First-principles data

Ti5Si3 (pentatitanium trisilicide) (P6_3/mcm, hexagonal), dilute Ba impurity / DFT (r2SCAN) (remark: it replaces Ti) / solution enthalpy at the solid solubility limit: 4.39 eV / solute relaxation volume: 16.8 Å³ per solute atom
BiIrO4 (P2_1/c, monoclinic), (100) facet, O-terminated, with Bi beneath / DFT (r2SCAN) / mean tensile surface stress (τ11 + τ22)/2: 1.4 N/m